{"formula": "bcc Fe", "sg": "Im-3m", "case": "Al on Fe's site", "xc": "RPBE", "remark": "this method missed its lab check", "change in defect formation energy at -1.5% volumetric strain under hydrostatic deformation [meV]": 63, "change in defect formation energy at +1.5% volumetric strain under hydrostatic deformation [meV]": -69, "E_f(ε) − E_f(0) for biaxial strain ε = -2% in the (110) plane [meV]": 97, "E_f(ε) − E_f(0) for biaxial strain ε = +2% in the (110) plane [meV]": -95, "change in defect formation energy at -1% strain under uniaxial stress along [100] [meV]": 11, "change in defect formation energy at +1% strain under uniaxial stress along [100] [meV]": -15}
{"formula": "diamond-cubic Ge", "case": "B_Ge center, charge-state-specific ground-state geometry", "xc": "hybrid DFT (HSE06)", "change in defect formation energy at -1.5% volumetric strain under hydrostatic deformation, charge state -1, Fermi level at the VBM [meV]": -159, "change in defect formation energy at +1.5% volumetric strain under hydrostatic deformation, charge state -1, Fermi level at the VBM [meV]": 152, "strain-induced shift in formation energy under -2% in-plane biaxial strain on (001), q = -1, EF = E_VBM [meV]": -380, "strain-induced shift in formation energy under +2% in-plane biaxial strain on (001), q = -1, EF = E_VBM [meV]": 82, "strain-induced shift in formation energy for charge state q = -1 with EF at the valence band maximum, uniaxial stress along [110], ε = -1% [meV]": -135, "strain-induced shift in formation energy for charge state q = -1 with EF at the valence band maximum, uniaxial stress along [110], ε = +1% [meV]": 21}
{"formula": "θ-Al2O3", "case": "F_O–Va_Al, charge-state-specific ground-state geometry", "xc": "hybrid DFT (HSE06)", "remark": "the supercell may bias an open shell's anisotropy; not checked against measurements", "change in defect formation energy at -1.5% volumetric strain under hydrostatic deformation, charge state -1, Fermi level at the VBM [meV]": -68, "change in defect formation energy at +1.5% volumetric strain under hydrostatic deformation, charge state -1, Fermi level at the VBM [meV]": 54, "strain-induced shift in formation energy under -2% in-plane biaxial strain on (001), q = -1, EF = E_VBM [meV]": -375, "strain-induced shift in formation energy under +2% in-plane biaxial strain on (001), q = -1, EF = E_VBM [meV]": 354, "strain-induced shift in formation energy for charge state q = -1 with EF at the valence band maximum, uniaxial stress along [100], ε = -1% [meV]": -4, "strain-induced shift in formation energy for charge state q = -1 with EF at the valence band maximum, uniaxial stress along [100], ε = +1% [meV]": 8}
{"formula": "ordered Hf0.5Zr0.5O2", "sg": "Pc, no. 7", "case": "N_O–Va_O, ordered phase of the alloy, minimum-energy defect configuration at each q", "xc": "hybrid DFT (HSE06)", "remark": "the supercell may bias an open shell's anisotropy; not checked against measurements", "formation energy change ΔE_form of the defect in charge state 0 for a -1.5% hydrostatic change in cell volume [meV]": 6, "formation energy change ΔE_form of the defect in charge state 0 for a +1.5% hydrostatic change in cell volume [meV]": -5, "formation enthalpy change of the defect in charge state 0 with -2% equibiaxial strain in the (001) plane [meV]": -95, "formation energy relative to the unstrained crystal at -1% strain under [100] uniaxial stress, defect charge 0 [meV]": -20, "formation energy relative to the unstrained crystal at +1% strain under [100] uniaxial stress, defect charge 0 [meV]": 21}
{"formula": "m-HfO2", "case": "Si_Hf–H_i, charge-state-specific ground-state geometry", "xc": "hybrid DFT (HSE06)", "remark": "not checked against measurements", "change in defect formation energy at -1.5% volumetric strain under hydrostatic deformation, charge state -1, Fermi level at the VBM [meV]": 181, "change in defect formation energy at +1.5% volumetric strain under hydrostatic deformation, charge state -1, Fermi level at the VBM [meV]": -159, "strain-induced shift in formation energy under -2% in-plane biaxial strain on (001), q = -1, EF = E_VBM [meV]": 191, "strain-induced shift in formation energy under +2% in-plane biaxial strain on (001), q = -1, EF = E_VBM [meV]": -258, "strain-induced shift in formation energy for charge state q = -1 with EF at the valence band maximum, uniaxial stress along [100], ε = -1% [meV]": 103, "strain-induced shift in formation energy for charge state q = -1 with EF at the valence band maximum, uniaxial stress along [100], ε = +1% [meV]": -107}
{"formula": "bixbyite In2O3", "sg": "Ia-3", "case": "Co on In's site, in its lowest form at each charge", "xc": "hybrid DFT (HSE06)", "remark": "the supercell may bias an open shell's anisotropy; not checked against measurements", "formation energy change ΔE_form of the defect in charge state 0 for a -1.5% hydrostatic change in cell volume [meV]": -127, "formation energy change ΔE_form of the defect in charge state 0 for a +1.5% hydrostatic change in cell volume [meV]": 120, "E_f(ε) − E_f(0) for charge state q = 0, biaxial strain ε = -2% in the (001) plane, most favorable orientation [meV]": -197, "E_f(ε) − E_f(0) for charge state q = 0, biaxial strain ε = +2% in the (001) plane, most favorable orientation [meV]": 139, "ΔE_form (-1% strain, uniaxial stress ∥ [110], q = 0, most stable orientation) [meV]": -43, "ΔE_form (+1% strain, uniaxial stress ∥ [110], q = 0, most stable orientation) [meV]": 17}
{"formula": "beta-Si3N4", "case": "Mg_Si–O_i, charge-state-specific ground-state geometry", "xc": "hybrid DFT (HSE06)", "remark": "the supercell may bias an open shell's anisotropy; not checked against measurements", "change in defect formation energy at -1.5% volumetric strain under hydrostatic deformation, charge state -1, Fermi level at the VBM [meV]": 294, "change in defect formation energy at +1.5% volumetric strain under hydrostatic deformation, charge state -1, Fermi level at the VBM [meV]": -296, "strain-induced shift in formation energy under -2% in-plane biaxial strain on (001), q = -1, EF = E_VBM [meV]": 479, "strain-induced shift in formation energy under +2% in-plane biaxial strain on (001), q = -1, EF = E_VBM [meV]": -541, "strain-induced shift in formation energy for the lowest-energy defect orientation, uniaxial stress along [100], -1% strain, q = -1, EF = E_VBM [meV]": 50, "strain-induced shift in formation energy for the lowest-energy defect orientation, uniaxial stress along [100], +1% strain, q = -1, EF = E_VBM [meV]": -105}
{"formula": "rutile GeO2", "case": "Cu_Ge center, charge-state-specific ground-state geometry", "xc": "hybrid DFT (HSE06)", "remark": "the supercell may bias an open shell's anisotropy; not checked against measurements", "formation energy change ΔE_form of the defect in charge state 0 for a -1.5% hydrostatic change in cell volume [meV]": 74, "formation energy change ΔE_form of the defect in charge state 0 for a +1.5% hydrostatic change in cell volume [meV]": -75, "formation enthalpy change of the defect in charge state 0 with -2% equibiaxial strain in the (001) plane [meV]": 132, "formation enthalpy change of the defect in charge state 0 with +2% equibiaxial strain in the (001) plane [meV]": -119, "formation energy relative to the unstrained crystal at -1% strain under [100] uniaxial stress, defect charge 0 [meV]": 15, "formation energy relative to the unstrained crystal at +1% strain under [100] uniaxial stress, defect charge 0 [meV]": -19}
{"formula": "zinc blende Si0.5Ge0.5", "case": "Rh_Si center, ordered phase of the alloy, minimum-energy defect configuration at each q", "xc": "hybrid DFT (HSE06)", "remark": "not checked against measurements", "change in defect formation energy at -1.5% volumetric strain under hydrostatic deformation, charge state +1, Fermi level at the VBM [meV]": -10, "change in defect formation energy at +1.5% volumetric strain under hydrostatic deformation, charge state +1, Fermi level at the VBM [meV]": 10, "change in defect formation energy at -2% biaxial strain in the (001) plane, most favorable orientation, charge state +1, Fermi level at the VBM [meV]": 63, "change in defect formation energy at +2% biaxial strain in the (001) plane, most favorable orientation, charge state +1, Fermi level at the VBM [meV]": 174, "strain-induced shift in formation energy for the lowest-energy defect orientation, uniaxial stress along [110], -1% strain, q = +1, EF = E_VBM [meV]": 65, "strain-induced shift in formation energy for the lowest-energy defect orientation, uniaxial stress along [110], +1% strain, q = +1, EF = E_VBM [meV]": 43}
{"formula": "wurtzite AlN", "sg": "P63mc", "case": "Li on Al's site next to interstitial H, in its lowest form at each charge", "xc": "hybrid DFT (HSE06)", "remark": "not checked against measurements", "change in defect formation energy at -1.5% volumetric strain under hydrostatic deformation, charge state -1, Fermi level at the VBM [meV]": 102, "change in defect formation energy at +1.5% volumetric strain under hydrostatic deformation, charge state -1, Fermi level at the VBM [meV]": -109, "strain-induced shift in formation energy under -2% in-plane biaxial strain on (001), q = -1, EF = E_VBM [meV]": 356, "strain-induced shift in formation energy under +2% in-plane biaxial strain on (001), q = -1, EF = E_VBM [meV]": -409, "strain-induced shift in formation energy for the lowest-energy defect orientation, uniaxial stress along [100], -1% strain, q = -1, EF = E_VBM [meV]": 69, "strain-induced shift in formation energy for the lowest-energy defect orientation, uniaxial stress along [100], +1% strain, q = -1, EF = E_VBM [meV]": -74}
{"formula": "3C-SiC", "sg": "F-43m, no. 216", "case": "Zn_Si center, charge-state-specific ground-state geometry", "xc": "hybrid DFT (HSE06)", "remark": "not checked against measurements", "formation energy change ΔE_form of the defect in charge state 0 for a -1.5% hydrostatic change in cell volume [meV]": 112, "formation energy change ΔE_form of the defect in charge state 0 for a +1.5% hydrostatic change in cell volume [meV]": -112, "E_f(ε) − E_f(0) for charge state q = 0, biaxial strain ε = -2% in the (001) plane, most favorable orientation [meV]": 83, "E_f(ε) − E_f(0) for charge state q = 0, biaxial strain ε = +2% in the (001) plane, most favorable orientation [meV]": -300, "ΔE_form (-1% strain, uniaxial stress ∥ [110], q = 0, most stable orientation) [meV]": 20}
{"formula": "zinc-blende GaP", "sg": "F-43m", "case": "O on P's site next to a vacancy of Ga, in its lowest form at each charge", "xc": "hybrid DFT (HSE06)", "remark": "not checked against measurements", "formation energy change ΔE_form of the defect in charge state 0 for a -1.5% hydrostatic change in cell volume [meV]": -182, "formation energy change ΔE_form of the defect in charge state 0 for a +1.5% hydrostatic change in cell volume [meV]": 158, "E_f(ε) − E_f(0) for charge state q = 0, biaxial strain ε = -2% in the (001) plane, most favorable orientation [meV]": -343, "E_f(ε) − E_f(0) for charge state q = 0, biaxial strain ε = +2% in the (001) plane, most favorable orientation [meV]": 180, "ΔE_form (-1% strain, uniaxial stress ∥ [110], q = 0, most stable orientation) [meV]": -130, "ΔE_form (+1% strain, uniaxial stress ∥ [110], q = 0, most stable orientation) [meV]": 4}